DFT results

| formula | symmetry | method | remark | result |
|---|---|---|---|---|
| C15 LaNi₂ | Fd3̄m | r2SCAN meta-GGA | - | absorption of a small sphere in water (400 to 700 nm) 10 μm²/μm³; absorption of a small sphere in water (700 to 1350 nm) 4.4 μm²/μm³ |
| SrCa₂AlO | P4/mmm | r2SCAN meta-GGA | - | unscreened plasma energy of free electrons 3.12 eV; least unscreened plasma energy over polarisations 1.86 eV; lowest plasmon 8.32 eV; sunlight absorbed by an opaque piece 60 %; daylight through a 10 nm film 40 %; width of hyperbolic range 0.57 eV |
| La₃Co₄Si₄ | Immm | r2SCAN meta-GGA | - | resistivity times mean free path along worst axis 130 ×10⁻¹⁶ Ω m² |
| TiPd₅Sb | P4/mmm | r2SCAN meta-GGA | - | quadrupole coupling size (Sb) 17.3 MHz; highest NQR line (Sb) 5.18 MHz |
| La₂Ce₂H₉ | I4/mmm | r2SCAN meta-GGA | - | electrons per atom (filled shells, La 5d) 1.9; band centre from the Fermi level (filled shells, La 5d) -3.37 eV; electrons per atom (filled shells, La 4f) 0.2; band centre from the Fermi level (filled shells, La 4f) -3.15 eV; electrons per atom (filled shells, Ce 5d) 1.9; band centre from the Fermi level (filled shells, Ce 5d) -3.20 eV |
| Sc₇Al | Fm3̄m | r2SCAN meta-GGA | - | electrons per atom (filled shells, Sc 3d) 1.8; band centre from the Fermi level (filled shells, Sc 3d) -0.89 eV; electrons per atom (filled shells, Al 3p) 2.9; band centre from the Fermi level (filled shells, Al 3p) -1.91 eV |
| SrNiCmO₄ | I4mm | r2SCAN+U | - | site moments (Ni) 1.19 μB; site moments (Cm) 6.36 μB |
| Ba₂Zn₂Si | C2/m | r2SCAN meta-GGA | - | hydrostatic bulk modulus 30.7 GPa |
| Ca₂Rh₃ZnGa₄ | P4̄m2 | r2SCAN meta-GGA | metallic, and in good metals electrons carry most of the heat | bulk over shear modulus 4.78; longitudinal sound speed 4.34 km/s; transverse sound speed 1.75 km/s; mean sound speed 1.99 km/s; Debye temperature 225 K; minimum lattice thermal conductivity 0.63 W/(m K) |
| Gd3Cu2Ge4 | C2/m | r2SCAN meta-GGA | - | mean Bader basin volume (Gd) 18.2 Å³; mean Bader basin volume (Cu) 16.9 Å³; mean Bader basin volume (Ge) 23.1 Å³ |
| CaMg₂Pt | Cmcm | r2SCAN meta-GGA | - | volume 22.7 Å³ per atom |
| KNiGa2(PO4)3·2H2O | C2/c | HSE06 hybrid DFT | - | theoretical band gap 5.97 eV |
| C₁₆H₁₉NO₂ | P2₁ | r2SCAN+rVV10 | - | nearest neighbours (C–H) 1.08 Å; nearest neighbours (C–O) 1.22 Å; nearest neighbours (C–C) 1.34 Å; nearest neighbours (C–N) 1.46 Å |
| Ti₄ZnGa₃ | Fmmm | r2SCAN meta-GGA | - | colour CIELAB (L*) 75; colour CIELAB (a*) 0.00; colour CIELAB (b*) 1; colour CIELAB (C*) 1 |
| Fr₂KSbI₆ | Fm3̄m | HSE06 hybrid DFT | - | theoretical band gap 2.97 eV |
| Hf4GaSi | P4/mcc | r2SCAN meta-GGA | - | states at the Fermi level 0.59 per eV per atom |
| Y6SiSe2S3 | C2/m | r2SCAN meta-GGA | - | band centre from the Fermi level (filled shells, S 3p) -5.41 eV |
| LiWSb₂O₈ | Cmmm | r2SCAN+U | - | sizes of spin moments (with spin-orbit coupling, W) 0.39 μB |
| MgNiSi | Pnma | r2SCAN meta-GGA | - | elastic constant (C44) 55.7 GPa; elastic constant (C55) 66.4 GPa; elastic constant (C66) 47.1 GPa |
| RhPd₂Pt | P6₃/mmc | r2SCAN meta-GGA | - | states at the Fermi level per eV per atom of its element (Rh 4d) 1.48; states at the Fermi level per eV per atom of its element (Pd 4d) 1.11; states at the Fermi level per eV per atom of its element (Pt 5d) 0.99 |
| Fr₂BiCuBr₆ | Fm3̄m | r2SCAN+rVV10 | - | highest NQR line (Br) 111 MHz |
| K₂Cr(CO₃)(PO₄) | P2₁/m | r2SCAN + spin-orbit coupling | - | orbital moments (spins along [1 0 0.07], Cr) -0.029 μB; orbital moments (spins along b, Cr) -0.026 μB |
| V₃Cr₃Si₂ | R32 | r2SCAN meta-GGA | - | colour CIELAB (L*) 83; colour CIELAB (a*) 2; colour CIELAB (b*) 0.00; colour CIELAB (C*) 2 |
| HfBeSi | P6₃/mmc | r2SCAN meta-GGA | - | states at the Fermi level 0.12 per eV per atom |
| Sn₁₅Os₃O₁₄ | Cm | r2SCAN shifted to the HSE06 gap | - | refractive index at long wavelengths 2.60; electronic permittivity 6.75; refractive index at 589 nm 2.82; birefringence at long wavelengths 0.076; birefringence at 589 nm 0.117; onset of direct absorption at 1 per μm 2.71 eV |
| Ta₅W₃ | Cmmm | r2SCAN meta-GGA | - | nearest neighbours (Ta–W) 2.80 Å; nearest neighbours (Ta–Ta) 2.81 Å |
| CsTlPbBi₂ | I4̄m2 | r2SCAN+rVV10 | - | field gradient Vzz (Pb) -3.37 ×10²¹ V/m²; field gradient's asymmetry (Pb) 0.00; field gradient Vzz (Bi) 41.3 ×10²¹ V/m²; field gradient's asymmetry (Bi) 0.47; quadrupole coupling size (Bi) 421 MHz; highest NQR line (Bi) 69.0 MHz |
| Mg₄Ag₅Ga₂ | P2/m | r2SCAN meta-GGA | - | interband ε2 (0.5 eV) 165; interband ε2 (0.75 eV) 97; interband ε2 (1 eV) 49; interband ε2 (1.25 eV) 34; interband ε2 (1.5 eV) 25; interband ε2 (2 eV) 24 |
| Sr₆Ca₂CoFe₇O₂₄ | Cmm2 | r2SCAN+U | - | nearest neighbours (Co–O) 1.81 Å; nearest neighbours (Fe–O) 1.86 Å; nearest neighbours (Ca–O) 2.64 Å; nearest neighbours (Sr–O) 2.69 Å |
| ZrTi2Al | Cmcm | r2SCAN meta-GGA | - | states at the Fermi level per eV per atom of its element (Zr 4d) 0.43; states at the Fermi level per eV per atom of its element (Ti 3d) 0.53; states at the Fermi level per eV per atom of its element (Al 3p) 0.097 |
| Sr2ZnSnN | P21/m | r2SCAN+rVV10 | - | interband ε2 (3 eV) 9.4; interband ε2 (5 eV) 5.3 |
| C₁₄H₁₂CdO₇ | Ima2 | r2SCAN+rVV10 shifted to the HSE06 gap | - | refractive index at long wavelengths 1.78; electronic permittivity 3.15; refractive index at 589 nm 1.83; birefringence at long wavelengths 0.362; birefringence at 589 nm 0.427; Abbe number 19 |